Simulation summary

At the HSE06 on r²SCAN geometries level, an H atom (neighbours Ga at 1.56 Å (which has 3 O), In at 2.15 Å (5 O); nearest O at 2.69 and 2.75 Å; H at 2.28 Å) at an O vacancy holding two H (charge 0; as two H on metals; the missing O was bonded to 3 Ga; nearest metals Ga at 2.1 Å, Ga at 2.3 Å, Ga at 2.9 Å, Zn at 3.0 Å and Ga at 3.2 Å) in amorphous multicomponent oxide with In, Ga and Zn cations in a mole ratio of 1:4:1 (remark: such values missed their lab check, which had only other elements; a learned potential made the glass; includes a lasting rearrangement of the glass) shows a quadrupole coupling C_Q of ²H of 0.088 MHz and a field-gradient asymmetry η of 0.07.
At the r²SCAN + T-matrix and Boltzmann transport level, Sr_{Zn} in zinc(II) oxide (ZnO) (neutral, 1e20 defects/cm³, 300 K, relaxation-time approximation) (remark: this method missed its lab check) shows a phonon frequency (below which 50% of the heat is carried) of 2.6 THz and a phonon mean free path (below which 50% of the heat is carried) of 45 nm.
According to DFT (r2SCAN), the (Va_{C} + Al_{Si}) complex in 4H-silicon carbide (P63mc) (on the hexagonal site of Si and the quasi-cubic site of C, net spin 0 μB at charge -1 and 1 μB at charge -2, in a metastable form at charge -1) (remark: the spin is unsure; a lower electronic state was found; such values missed their lab check) has an emission width at 0 K (hole capture at charge -2) of 0.36 eV.
At the DD-PBE0 on HSE06 geometries level, the (H_{i} + Zn_{Al}) complex in sapphire (aluminum oxide) (charge -1, spin 1/2, about C3 symmetry, nucleus: Al with 6 O at 1.86 to 1.98 Å, 2.79 Å from the atom with the most spin, mean of 6 alike) (remark: this charge is never the stable one) shows a quadrupole coupling eQVzz/h of ²⁷Al of -3.93 MHz and a net spin on the atom (in its Voronoi cell) of -0.001 electrons.
According to optB88-vdW//rev-vdW-DF2, the reaction AlI3* → AlI2* + I* on Al-terminated γ-TiAl(110) precovered with 4.4 N(CH3)2 per nm² (1.37 nm² cell) (remark: the same calculation in rev-vdW-DF2 missed its lab check on clean surfaces' barriers; the surface itself rearranges; the layer rearranges into a higher form than its reference, and a lower one may exist; the saddle has no imaginary mode on a rigid slab) has an activation barrier from the adsorbed reactant of 1.19 eV.
At the DFT (r2SCAN) level, heavily doped InP (F-43m) with 3.12% substitution of In by Mn ([Mn] = 6.1×10²⁰ cm⁻³) (periodic array of neutral dopants, at the undoped r2SCAN+rVV10 lattice, site symmetry -43m) (remark: the same calculation in HSE06 missed its lab check) shows a change from spin-orbit coupling in the optical effective mass (undoped host with as many holes in rigid bands) of 7 %.
According to RPBE//r²SCAN+rVV10, the etch step (*N)2Si(OH)2 + H2O(g) + H2O(g) → (*N)Si(OH)3 + *NH + H2O(g) (H2O breaking the Si-N back bond, with a second H2O as the proton's relay; once the site has reacted with 1 H2O; the site also has a dative bond to *NH2) on β-Si3N4(0001) with surface group densities of 6.0 nm⁻² for OH and 6.0 nm⁻² for NH (1.50 nm² cell) (remark: not checked against measurements; a better way to the gas may need less; includes the relief of any strain from the step before; the surface is metastable, as it has a lower form) has a desorption energy of the gaseous product of 0.10 eV.
According to r²SCAN+rVV10, the band of the bend of SiH bonded to three Si (4 modes per cell) beside the reacting site before the step Si2H6(g) → SiH3* + SiH3* (at two bonded surface atoms (bare Ge and bare Ge)) on (110)-oriented silicon with hydrogen surface termination outside the reaction site (1.3 nm² cell) (remark: not checked against measurements) has an infrared intensity (per cell, field normal to the surface) of 2.3 km/mol.